Experimentally, unstrained Lu2Ti2O7 (Fd-3m) has a density of 7290 kg/m³. Within r²SCAN, pyrochlore Lu2Ti2O7 (space group Fd-3m) (+1% uniaxial strain along [001]) is found to have a crystallographic density Dx of 7.372 g/cm³, a mean nearest-neighbour distance of 2.010 Å, a min. Ti–1NN distance of 1.948 Å, a longest Ti–neighbour distance in the first coordination sphere of 1.953 Å and a mean ε_trans of -0.244 %.
Within HSE, CsRb3TeHI (space group Imm2) is found to have a crystallographic density Dx of 3.498 g/cm³, a mean nearest-neighbour distance of 3.213 Å, a unit cell dimension a of 5.565 Å, a length of lattice vector b of 5.627 Å, a c of 19.55 Å and an average distance from Cs to the nearest atom of 2.906 Å.
Cs3NaAuI2Cl (space group Pm) was studied in r²SCAN, where its crystallographic density Dx equals 3.862 g/cm³, its mean nearest-neighbour distance equals 3.222 Å, its unit cell dimension a equals 8.702 Å, its length of lattice vector b equals 5.281 Å, its c equals 8.859 Å and its interaxial angle β in the conventional cell equals 106.5 degrees.
In the lab, unstrained NbIr3 (L12, Pm-3m) shows a density of 18.8 g/cm³. Within r²SCAN, NbIr₃ (space group Pm3̄m) (+0.75% (001) biaxial strain) is found to have a crystallographic density Dx of 18.59 g/cm³, a mean nearest-neighbour distance of 2.760 Å, a min. Ir–1NN distance of 2.760 Å, a longest Ir–neighbour distance in the first coordination sphere of 2.778 Å and a strain along the (001) plane normal of -0.590 %.
Within r²SCAN, TaV₃Sn₄ (space group Amm2) is found to have a crystallographic density Dx of 8.405 g/cm³, a mean nearest-neighbour distance of 2.727 Å, a unit cell dimension a of 4.617 Å, a length of lattice vector b of 4.621 Å, a c of 14.98 Å and a mean nearest-neighbour (NN) distance of vanadium for a coordination number of 13 of 2.915 Å.
Within r²SCAN, MgZr₂Rh₃ (space group P4/mmm) is found to have a crystallographic density Dx of 8.435 g/cm³, a mean nearest-neighbour distance of 2.772 Å, a unit cell dimension a of 3.290 Å, a c of 9.374 Å and an average nearest-neighbor distance at the 8-coordinate Zr site of 2.797 Å.
Within r²SCAN, Ta2NbSi3C6 (space group P3m1) is found to have a crystallographic density Dx of 6.895 g/cm³, a mean nearest-neighbour distance of 1.966 Å, a unit cell dimension a of 3.216 Å, a c of 16.44 Å and an average nearest-neighbor distance at the 4-coordinate Nb site of 2.075 Å.
Cs₂Li₂SeTe (space group P4mm) was studied in GGA-PBEsol, where its crystallographic density Dx equals 4.340 g/cm³, its mean nearest-neighbour distance equals 3.041 Å, its unit cell dimension a equals 4.808 Å, its c equals 8.046 Å and its avg. 1NN shell distance (Cs site) equals 3.800 Å.
Within r²SCAN, ordered HgS₀.₂₅Se₀.₇₅ (space group P3m1) is found to have a crystallographic density Dx of 7.753 g/cm³, a unit cell dimension a of 4.325 Å and an average nearest-neighbor distance at the 4-coordinate Hg site of 2.652 Å.
Within r²SCAN, HfNiCuIn (space group F-43m) (-1% biaxial strain in the (001) plane) is found to have a crystallographic density Dx of 11.19 g/cm³, a mean nearest-neighbour distance of 2.716 Å, a min. Ni–1NN distance of 2.716 Å, a longest Ni–neighbour distance in the first coordination sphere of 2.716 Å and a strain along the (001) plane normal of 1.395 %.
ZrRu₃B (space group Pm3̄m) was studied in r²SCAN, where its crystallographic density Dx equals 9.740 g/cm³, its mean nearest-neighbour distance equals 2.222 Å, its unit cell dimension a equals 4.103 Å and its average nearest-neighbor distance at the 12-coordinate Zr site equals 2.901 Å.
LuScCCl₂ (space group P2/m) was studied in r²SCAN+D3(BJ), where its crystallographic density Dx equals 5.294 g/cm³, its mean nearest-neighbour distance equals 2.476 Å, its unit cell dimension a equals 6.066 Å, its length of lattice vector b equals 3.505 Å, its c equals 9.160 Å and its interaxial angle β in the conventional cell equals 102.7 degrees.
Fe6AlGe (space group P4/mmm) was studied in r²SCAN, where its crystallographic density Dx equals 7.421 g/cm³, its mean nearest-neighbour distance equals 2.580 Å, its unit cell dimension a equals 3.649 Å, its c equals 7.305 Å and its average nearest-neighbor distance at the 12-coordinate Al site equals 2.582 Å.
Within r²SCAN, ordered W₀.₅Mo₀.₅Ge₂ (space group C2/m) is found to have a crystallographic density Dx of 10.49 g/cm³, a mean nearest-neighbour distance of 2.667 Å, a unit cell dimension a of 8.834 Å, a length of lattice vector b of 3.321 Å, a c of 6.642 Å and an interaxial angle β in the conventional cell of 112.1 degrees.
Within r²SCAN, Sc₄PtIr₃ (space group I4/mmm) is found to have a crystallographic density Dx of 11.72 g/cm³, a mean nearest-neighbour distance of 2.789 Å, a unit cell dimension a of 4.485 Å, a c of 13.40 Å and an average nearest-neighbor distance at the 8-coordinate Pt site of 2.809 Å.
Within r²SCAN, SrCa₃Te₃S (space group Amm2) is found to have a crystallographic density Dx of 4.134 g/cm³, a mean nearest-neighbour distance of 3.077 Å, a unit cell dimension a of 4.436 Å, a length of lattice vector b of 12.66 Å, a c of 8.908 Å and a mean nearest-neighbour (NN) distance of sulfur for a coordination number of 6 of 3.047 Å.
Within r²SCAN, In₃BP₄ (space group P4̄m2) is found to have a crystallographic density Dx of 4.568 g/cm³, a mean nearest-neighbour distance of 2.385 Å, a unit cell dimension a of 3.874 Å, a c of 11.61 Å and an average nearest-neighbor distance at the 4-coordinate In site of 2.509 Å.
Within GGA-PBEsol, ordered Li₃As₀.₅P₀.₅ (space group P3̄m1) ((2+2) SL) is found to have a crystallographic density Dx of 2.040 g/cm³, a mean nearest-neighbour distance of 2.488 Å, a unit cell dimension a of 4.267 Å, a c of 15.24 Å, a mean nearest-neighbour (NN) distance of phosphorus for a coordination number of 11 of 2.633 Å and a mean nearest-neighbour (NN) distance of arsenic for a coordination number of 11 of 2.656 Å.
Within r²SCAN, KGeBi (space group R3m) is found to have a crystallographic density Dx of 5.198 g/cm³, a mean nearest-neighbour distance of 3.026 Å, a unit cell dimension a of 4.263 Å, a c of 19.53 Å and an average nearest-neighbor distance at the 3-coordinate Bi site of 2.820 Å.
Within r²SCAN, CaMg₂SbAs (space group P3m1) is found to have a crystallographic density Dx of 3.664 g/cm³, a mean nearest-neighbour distance of 2.808 Å, a unit cell dimension a of 4.505 Å, a c of 7.357 Å and an average nearest-neighbor distance at the 4-coordinate Sb site of 2.822 Å.
Ni₂CuAuSn₈ (space group I4/mmm) was studied in r²SCAN, where its crystallographic density Dx equals 8.389 g/cm³, its mean nearest-neighbour distance equals 2.745 Å, its unit cell dimension a equals 6.359 Å, its c equals 13.00 Å, its mean nearest-neighbour (NN) distance of copper for a coordination number of 8 equals 2.780 Å and its mean nearest-neighbour (NN) distance of gold for a coordination number of 8 equals 2.858 Å.
Within r²SCAN, HfTaNbRu₃ (space group P4mm) is found to have a crystallographic density Dx of 12.96 g/cm³, a mean nearest-neighbour distance of 2.723 Å, a unit cell dimension a of 3.129 Å, a c of 9.883 Å and an average nearest-neighbor distance at the 8-coordinate Hf site of 2.772 Å.
Within r²SCAN, TiZn₂ (space group P6̄2m) is found to have a crystallographic density Dx of 6.696 g/cm³, a mean nearest-neighbour distance of 2.585 Å, a unit cell dimension a of 7.137 Å, a c of 3.013 Å and an average nearest-neighbor distance at the 11-coordinate Ti site of 2.786 Å.
Within r²SCAN+rVV10, CaPb2I6 (space group C2/m) is found to have a crystallographic density Dx of 5.362 g/cm³, a mean nearest-neighbour distance of 3.179 Å, a unit cell dimension a of 16.12 Å, a length of lattice vector b of 4.527 Å, a c of 10.57 Å and an interaxial angle β in the conventional cell of 102.4 degrees.
Within GGA-PBEsol, Mo2SiGe (space group P2/m) is found to have a crystallographic density Dx of 8.261 g/cm³, a mean nearest-neighbour distance of 2.530 Å, a unit cell dimension a of 2.822 Å, a length of lattice vector b of 3.927 Å, a c of 5.379 Å and an interaxial angle β in the conventional cell of 99.39 degrees.
Zr₂PtPdAl₂ (space group P6̄m2) was studied in GGA-PBEsol, where its crystallographic density Dx equals 8.861 g/cm³, its mean nearest-neighbour distance equals 2.685 Å, its unit cell dimension a equals 4.525 Å, its c equals 5.684 Å and its average nearest-neighbor distance at the 3-coordinate Al site equals 2.613 Å.
Within r²SCAN, In2SbBi (space group I-42d) is found to have a crystallographic density Dx of 6.314 g/cm³, a mean nearest-neighbour distance of 2.865 Å, a unit cell dimension a of 6.657 Å, a c of 13.30 Å and an average nearest-neighbor distance at the 4-coordinate In site of 2.882 Å.
Within GGA-PBEsol, CaSnS₂ (space group P4/nmm) (initial space group: Pmn21) is found to have a crystallographic density Dx of 3.985 g/cm³, a mean nearest-neighbour distance of 2.821 Å, a unit cell dimension a of 4.029 Å, a c of 11.44 Å and a shortest interatomic distance involving Sn of 2.849 Å.
Cu₃Ag (space group Cmmm) was studied in r²SCAN, where its crystallographic density Dx equals 9.531 g/cm³, its mean nearest-neighbour distance equals 2.630 Å, its unit cell dimension a equals 5.311 Å, its length of lattice vector b equals 7.350 Å, its c equals 2.665 Å and its average nearest-neighbor distance at the 12-coordinate Cu site equals 2.640 Å.
Within r²SCAN, CuSnTe₂ (space group R3̄m) is found to have a crystallographic density Dx of 7.163 g/cm³, a mean nearest-neighbour distance of 2.881 Å, a unit cell dimension a of 4.161 Å, a c of 20.29 Å and an average nearest-neighbor distance at the 6-coordinate Cu site of 2.820 Å.
CsAlS₂ (space group C2/c) was studied in r²SCAN, where its crystallographic density Dx equals 2.970 g/cm³, its mean nearest-neighbour distance equals 2.614 Å, its unit cell dimension a equals 7.541 Å, its length of lattice vector b equals 12.40 Å, its c equals 5.789 Å and its interaxial angle β in the conventional cell equals 112.2 degrees.
Within r²SCAN, ordered Sn₀.₂Si₀.₇Ge₀.₁ (space group Cm) is found to have a crystallographic density Dx of 3.662 g/cm³, a mean nearest-neighbour distance of 2.402 Å, a unit cell dimension a of 13.34 Å, a length of lattice vector b of 4.011 Å, a c of 9.843 Å and an interaxial angle β in the conventional cell of 119.3 degrees.